Computed values

1. H<sub>2</sub>O* dissociation to OH* + H* on N(CH<sub>3</sub>)<sub>2</sub>/Mo(110) with 4.5 N(CH<sub>3</sub>)<sub>2</sub> species/nm², 1.12 nm² of surface per periodic cell: rev-vdW-DF2 (remark: the layer rearranges into a higher form than its reference, and a lower one may exist) r(O···H) of the scissile bond in the transition structure 1.30 Å, ν‡ (magnitude of the imaginary frequency, fixed slab) 1254 cm⁻¹, net charge on the adsorbate at the saddle point (Bader partitioning) -0.49 e, zero-point energy correction to the forward activation energy -0.17 eV